- Ta-substituted rutile GeO2 (P42/mnm) ([Ta] = 1.5×10²¹ cm⁻³, 4.17% of Ge sites), periodic neutral impurities, r2SCAN lattice of the undoped host, spin-orbit coupling neglected: r2SCAN meta-GGA (remark: not checked against measurements; dopant states pin the Fermi level, so the carrier count is an estimate) band velocity relative to the undoped band's (corrected for the array's band folding, conduction band, at the level that 0.5 electrons per dopant would reach) 0.96, spectral weight kept by the unfolded band (conduction band, at the level that 0.5 electrons per dopant would reach) 95 %, share of the band on Ta (conduction band, at the level that 0.5 electrons per dopant would reach) 0.4 %, share of the band on the replaced atom before doping (conduction band, at the level that 0.5 electrons per dopant would reach) 2.4 %
- gaseous As(OMe)3, name: trimethoxyarsine: G0W0@ωB97X-D3(BJ)//ωB97X-D3(BJ) binding energy of occupied level 1 (counted from the highest, with levels of like energy grouped) 9.9 eV, binding energy of occupied level 2 (counted from the highest, with levels of like energy grouped) 10.7 eV, binding energy of occupied level 3 (counted from the highest, with levels of like energy grouped) 11.2 eV, binding energy of occupied level 4 (counted from the highest, with levels of like energy grouped) 11.7 eV, binding energy of occupied level 5 (counted from the highest, with levels of like energy grouped) 12.2 eV, binding energy of occupied level 6 (counted from the highest, with levels of like energy grouped) 13.3 eV
- second transition state in the aqueous oxidation of the Si-H bond of SiH2(CH3)-H (a cluster model of hydrogen-rich SiC or SiCO) by peracetic acid, 3 further explicit waters, etchant at 1 mol/L, multistep oxidation; at this point: H-O forms, Si-H breaks, O-O breaks and H transfer: B3LYP-D4/C-PCM Si-H distance (bond to the leaving group) 1.573 Å, magnitude of the imaginary frequency 661 cm-1
- β-Ga2O3, As-for-O substitution, +1 charged defect at the triply coordinated O position with two Ga neighbors on tetrahedral sites: HSE06 (partly with r²SCAN force constants) + T-matrix (remark: not checked against measurements; the defect's scattering is probably a little low; a charged defect's resonance can depend on the cell's size) lowest resonant phonon-scattering frequency (sharp or broad, from the scattering phase shifts) 2.0 THz
- zirconium boride ZrB2 [P6/mmm], Ta diffusing by the vacancy mechanism, occupying the Zr lattice site, associated with a missing Zr atom: r2SCAN meta-GGA (remark: not checked against measurements; may not be converged with the cell's size) solute-vacancy binding energy (positive if they attract) 0.37 eV
- otherwise H-covered Si(110), band of the bend of SiH bonded to three Si (2 modes per cell) at the reacting site after the step Ge2H6(g) → Ge2H5* + H* (at two bonded surface atoms (bare Si and bare Si)), 1.3 nm² cell: r²SCAN+rVV10 (remark: the product may have lower forms) harmonic wavenumber (intensity-weighted mean) 633 cm-1, harmonic wavenumber with D in place of H 487 cm-1
- uncoated hexagonal La2O3 (0001), ordered monolayer of the phosphonic acid C18H39O3P (R-PO(OH)2 → RPO3H* + H*, R = octadecyl, H* on a surface anion), molecules packed at 3.74 per nm², 2 to a cell: rev-vdW-DF2 (remark: this kind of calculation missed its lab check; protons moved, so the layer isn't quite the equation's product; includes a rearrangement of the surface) monolayer thickness (from the uncoated surface's top atom to the molecules', not counting H) 17.3 Å
- gas-phase protolysis Ni(EtCp)2 + HCOOH → Ni(EtCp)(HCOO) + EtCpH, EtCpH: 1-ethylcyclopentadiene: r²SCAN-D4//ωB97X-D3(BJ) (remark: the same calculation in ωB97M-V missed its lab check on transition metals' reaction enthalpies) reaction enthalpy at 298 K 38.8 kJ/mol
- MgZnO2 in space group Pmc2₁ doped to 2.6×10²¹ cm⁻³ with W on the Zn sublattice (12.5% of sites), ordered alloy, periodic array of neutral dopants, at the undoped r2SCAN lattice, site symmetry m: r2SCAN meta-GGA (remark: not checked against measurements; the host is distorted throughout the cell; another form is close in energy, and other methods may prefer it) mean nearest-neighbor distance of W 2.032 Å, shortest nearest-neighbor distance of W 1.913 Å, longest nearest-neighbor distance of W 2.198 Å, displacement of W from the lattice site 0.34 Å, magnetic moment per dopant 2 μB, mean nearest-neighbor distance of the replaced atom in the undoped host 1.982 Å
- ZnSe [F-43m], In on Zn's site at the Zn core of the 30° Shockley partial, Burgers vector 1/6⟨112⟩, line along ⟨110⟩, glide plane (111), core structure: glide set, unreconstructed, one defect per 16.0 Å of line: r2SCAN meta-GGA (remark: this method missed its lab check in Si; includes the potential of a charged line, which depends on the cell) binding energy to the dislocation (positive if they attract, Fermi level 0.57 eV above the valence band) -0.26 eV, binding energy to the dislocation (positive if they attract, Fermi level 1.56 eV above the valence band) 1.26 eV
- silanol-terminated SiO2 (α-cristobalite, (101) face) with 4.9 single ≡Si–OH sites per nm², Ti atom (in C9H21O3Ti; bonded to 3 O, and to O of the surface) of the adsorbed product of the step O-SiMe3* + Ti(OiPr)4 → O-Ti(OiPr)3* + SiMe3(OiPr) (earlier: SiMe3(NMe2) binds at O-H and loses NMe2 as HNMe2), surface coverage 0.61 nm⁻²: r²SCAN+rVV10 (remark: the product may have lower forms) shortest bond length Ti-O 1.78 Å, longest bond length Ti-O 1.83 Å, bond length Ti-O (to the surface) 1.82 Å, height above the adsorbate-free surface's top heavy atom 1.4 Å
- Si0.5Ge0.5(100) with each dimer bearing OH at its Si end and H at its Ge end, on alternating sides from dimer to dimer along the row, band of the skeletal bend at Si bonded to three C and O (mixed with the motion of the slab's own bonds; one mode per cell) at the reacting site after the step O-H* + SiMe3(NMe2) → O-SiMe3* + HNMe2, 1.2 nm² surface cell: r²SCAN+rVV10 (remark: one random arrangement of the alloy; the product may have lower forms) harmonic wavenumber 304 cm-1, harmonic wavenumber with D in place of H 280 cm-1